| Compound | Case | Method | Result |
|---|---|---|---|
| Al in place of one Ti atom 2.2 Å below the TiN(100) surface | - | rev-vdW-DF2 | height of Al above the clean surface's top atoms -2.19 Å; displacement of Al from the lattice site 0.01 Å; distance from Al to the nearest N 2.02 Å; Bader charge of Al 2.41 e; largest displacement of a host atom 0.12 Å |
| Al in place of one Ni atom in the top plane of the ferromagnetic Ni(111) surface | - | rev-vdW-DF2 | height of Al above the clean surface's top atoms 0.14 Å; displacement of Al from the lattice site 0.14 Å; distance from Al to the nearest Ni 2.48 Å; Bader charge of Al 1.57 e; change in the slab's magnetic moment -2.1 μB; largest displacement of a host atom 0.01 Å |
| Al in place of one Ti atom 1.3 Å below the Al-terminated γ-TiAl(110) surface | Miller indices refer to the four-atom cell | rev-vdW-DF2 | height of Al above the clean surface's top atoms -1.06 Å; displacement of Al from the lattice site 0.25 Å; distance from Al to the nearest Al 2.74 Å; distance from Al to the nearest Ti 2.75 Å; Bader charge of Al -0.23 e; largest displacement of a host atom 0.13 Å |
| substitutional Al atom in the top layer of Ta(110) | - | rev-vdW-DF2 | height of Al above the clean surface's top atoms 0.00 Å; displacement of Al from the lattice site 0.00 Å; distance from Al to the nearest Ta 2.83 Å; Bader charge of Al -0.03 e; largest displacement of a host atom 0.10 Å |
| one Al atom filling a single Co vacancy 4.3 Å beneath the Co/Si-terminated (100) facet of CoSi | - | rev-vdW-DF2 | height of Al above the clean surface's top atoms -4.31 Å; displacement of Al from the lattice site 0.04 Å; distance from Al to the nearest Si 2.47 Å; distance from Al to the nearest Co 2.54 Å; Bader charge of Al 2.05 e; largest displacement of a host atom 0.21 Å |
| substitutional Al at the Ti site 0.8 Å below the Si/Ti-terminated TiSi(210) surface | axes b < c < a | rev-vdW-DF2 | height of Al above the clean surface's top atoms -0.73 Å; displacement of Al from the lattice site 0.16 Å; distance from Al to the nearest Si 2.59 Å; distance from Al to the nearest Ti 3.10 Å; Bader charge of Al 1.42 e; largest displacement of a host atom 0.14 Å |
| substitutional Al on one Si site 4.5 Å below the Si-terminated CoSi2(111) surface | - | rev-vdW-DF2 | height of Al above the clean surface's top atoms -4.51 Å; displacement of Al from the lattice site 0.02 Å; distance from Al to the nearest Co 2.37 Å; distance from Al to the nearest Si 2.67 Å; Bader charge of Al 1.97 e; largest displacement of a host atom 0.07 Å |
| Al substituting for one Si atom in the outermost atomic layer of Si-terminated ZrSi2(021) | axes c < a < b | rev-vdW-DF2 | height of Al above the clean surface's top atoms 0.27 Å; displacement of Al from the lattice site 0.27 Å; distance from Al to the nearest Si 2.51 Å; distance from Al to the nearest Zr 2.91 Å; Bader charge of Al 0.08 e; largest displacement of a host atom 0.11 Å |
| Al in place of one Mo atom 5.2 Å below the Mo(111) surface | - | rev-vdW-DF2 | height of Al above the clean surface's top atoms -5.14 Å; displacement of Al from the lattice site 0.05 Å; distance from Al to the nearest Mo 2.69 Å; Bader charge of Al 0.95 e; largest displacement of a host atom 0.04 Å |
| Al in place of one Si atom 0.4 Å below the Si-terminated NbSi2(10-12) surface | - | rev-vdW-DF2 | height of Al above the clean surface's top atoms -0.22 Å; displacement of Al from the lattice site 0.18 Å; distance from Al to the nearest Si 2.57 Å; distance from Al to the nearest Nb 2.78 Å; Bader charge of Al 0.53 e; largest displacement of a host atom 0.10 Å |
| substitutional Al on one Si site 3.1 Å below the Si-terminated PtSi(011) surface | c > a > b cell setting | rev-vdW-DF2 | height of Al above the clean surface's top atoms -3.01 Å; displacement of Al from the lattice site 0.06 Å; distance from Al to the nearest Pt 2.43 Å; distance from Al to the nearest Si 2.88 Å; Bader charge of Al 2.04 e; largest displacement of a host atom 0.12 Å |
| Al_Ti antisite 1.3 Å below the Al-terminated Al3Ti(110) surface | - | rev-vdW-DF2 | height of Al above the clean surface's top atoms -0.90 Å; displacement of Al from the lattice site 0.36 Å; distance from Al to the nearest Al 2.74 Å; Bader charge of Al 0.02 e; largest displacement of a host atom 0.19 Å |
| Cu(111) slab with a single Al-for-Cu substitution at 4.1 Å depth | - | rev-vdW-DF2 | height of Al above the clean surface's top atoms -4.13 Å; displacement of Al from the lattice site 0.01 Å; distance from Al to the nearest Cu 2.56 Å; Bader charge of Al 1.56 e; largest displacement of a host atom 0.02 Å |
| one Al atom filling a single Ni vacancy 5.0 Å beneath the Ni/Si-terminated (010) facet of NiSi | c > a > b cell setting | rev-vdW-DF2 | height of Al above the clean surface's top atoms -4.92 Å; displacement of Al from the lattice site 0.12 Å; distance from Al to the nearest Si 2.44 Å; distance from Al to the nearest Ni 2.56 Å; Bader charge of Al 1.87 e; largest displacement of a host atom 0.23 Å |